{"formula": "Ba3CuU2S9", "sg": "Cm", "xc": "HSE", "computed least direct gap [eV]": 1.34}
{"formula": "LiRb₂BP₂", "sg": "C2/m", "xc": "HSE", "computed least direct gap [eV]": 2.49, "computed band gap with spin-orbit coupling [eV]": 2.39}
{"formula": "CdMgRb₂Cl₆", "sg": "R-3m", "xc": "HSE", "computed least direct gap [eV]": 5.10, "computed band gap with spin-orbit coupling [eV]": 5.09}
{"formula": "YCsGe₂Cl₈", "sg": "P-1", "xc": "HSE", "computed least direct gap [eV]": 4.36, "computed band gap with spin-orbit coupling [eV]": 4.34}
{"formula": "Tl₄AtBr₃", "sg": "Cmmm", "xc": "HSE", "computed least direct gap [eV]": 2.35, "computed band gap with spin-orbit coupling [eV]": 1.79, "computed least direct gap with spin-orbit coupling [eV]": 1.79}
{"formula": "YTb₂K₃O₆", "sg": "C2/m", "xc": "HSE", "remark": "4f levels left out", "computed least direct gap [eV]": 5.62}
{"formula": "NiS₂O₈", "sg": "C2/m", "xc": "HSE", "computed least direct gap [eV]": 1.93}
{"formula": "FeSr₂SbO₆", "sg": "C2/m", "xc": "HSE", "computed least direct gap [eV]": 3.56, "computed band gap with spin-orbit coupling [eV]": 3.49}
{"formula": "gallium monosulfide (GaS)", "sg": "P-6m2", "observed": "GaS (hexagonal, P63/mmc): smallest direct gap 3.05 eV", "xc": "r2SCAN+rVV10", "computed least direct gap [eV]": 2.21}
{"formula": "pyrochlore Sc₂Mn₂O₇", "xc": "HSE", "computed least direct gap [eV]": 2.89}
{"formula": "VZnO₃", "sg": "P-1", "xc": "r2SCAN+U", "computed least direct gap [eV]": 1.29}
{"formula": "Ta₂Ba₄O₉", "sg": "C2/c", "xc": "HSE", "computed least direct gap [eV]": 5.12, "computed band gap with spin-orbit coupling [eV]": 4.96, "computed least direct gap with spin-orbit coupling [eV]": 5.08}
{"formula": "alpha-osmium tetraphosphide", "observed": "band gap 0.4 eV (r, CdP4 type, powder, 300 to 500 K, thermal gap, twice the resistivity activation energy, resistivity vs temperature); OsP4 (h, triclinic, P-1): band gap 0.6 eV (powder, 450 to 500 K, thermal gap, twice the resistivity activation energy, resistivity vs temperature)", "xc": "HSE", "computed least direct gap [eV]": 1.71, "computed band gap with spin-orbit coupling [eV]": 1.25, "computed least direct gap with spin-orbit coupling [eV]": 1.59}
{"formula": "K2BiAuCl6", "sg": "P1", "xc": "HSE", "computed least direct gap [eV]": 4.37, "computed band gap with spin-orbit coupling [eV]": 3.40, "computed least direct gap with spin-orbit coupling [eV]": 3.54}
{"formula": "DySmS₂I₂", "sg": "Pmm2", "xc": "r2SCAN+rVV10", "remark": "4f levels left out", "computed least direct gap [eV]": 2.94, "computed band gap with spin-orbit coupling [eV]": 2.76, "computed least direct gap with spin-orbit coupling [eV]": 2.76}
{"formula": "Pb₃K₄O₈", "sg": "R-3m", "xc": "r²SCAN", "computed least direct gap [eV]": 1.21, "computed band gap with spin-orbit coupling [eV]": 1.09}
{"formula": "Al₂Ag₂TeSe₃", "sg": "C2", "xc": "HSE", "computed least direct gap [eV]": 2.20, "computed band gap with spin-orbit coupling [eV]": 2.11, "computed least direct gap with spin-orbit coupling [eV]": 2.11}
{"formula": "RuSr₂KO₅", "sg": "Immm", "xc": "r²SCAN", "computed least direct gap [eV]": 1.50}
{"formula": "TiCr₂Na₃S₆", "sg": "C2/m", "xc": "r²SCAN", "computed least direct gap [eV]": 0.51}
{"formula": "TiNaRb₃O₄", "sg": "P2₁/c", "xc": "r²SCAN", "computed least direct gap [eV]": 4.02}
{"formula": "Y₂TlK₃O₆", "sg": "C2/m", "xc": "HSE", "computed least direct gap [eV]": 3.50, "computed band gap with spin-orbit coupling [eV]": 3.43, "computed least direct gap with spin-orbit coupling [eV]": 3.49}
{"formula": "C15H15O2RuS", "sg": "P-1", "xc": "r2SCAN+rVV10", "computed least direct gap [eV]": 2.47}
{"formula": "FeOsTe4", "sg": "P2/m", "xc": "HSE", "computed least direct gap [eV]": 1.41, "computed band gap with spin-orbit coupling [eV]": 0.91, "computed least direct gap with spin-orbit coupling [eV]": 1.46}
{"formula": "silver(I) tellurite (Ag₂TeO₃)", "sg": "P2₁/c", "xc": "HSE", "computed least direct gap [eV]": 3.29, "computed band gap with spin-orbit coupling [eV]": 3.09, "computed least direct gap with spin-orbit coupling [eV]": 3.25}
{"formula": "La3AgSiS7", "sg": "P63", "xc": "HSE", "computed least direct gap [eV]": 2.93, "computed band gap with spin-orbit coupling [eV]": 2.77}
{"formula": "V₂CaO₄", "sg": "Fddd", "observed": "V2CaO4 (calcium ferrite type, Pnma): optical gap 0.07 eV (polycrystal, onset of interband conductivity, optical conductivity)", "xc": "HSE", "computed least direct gap [eV]": 2.70}
{"formula": "VZrCrO₆", "sg": "P4₂nm", "xc": "HSE", "computed least direct gap [eV]": 2.17}
{"formula": "NpPb₃Li₂Se₆", "sg": "C2/m", "xc": "HSE", "computed least direct gap [eV]": 1.61}
{"formula": "Rb3CeSc2Se6", "sg": "C2/m", "xc": "HSE", "computed least direct gap [eV]": 2.88}
{"formula": "C₈H₆ClNO₃", "sg": "P4₃", "xc": "HSE", "computed least direct gap [eV]": 5.33, "computed band gap with spin-orbit coupling [eV]": 5.16}
{"formula": "BiSr₄PO", "sg": "I4mm", "xc": "HSE", "computed least direct gap [eV]": 1.71, "computed band gap with spin-orbit coupling [eV]": 1.21, "computed least direct gap with spin-orbit coupling [eV]": 1.24}
{"formula": "Ti2ON2", "sg": "P1", "xc": "HSE", "computed least direct gap [eV]": 2.02, "computed band gap with spin-orbit coupling [eV]": 2.02}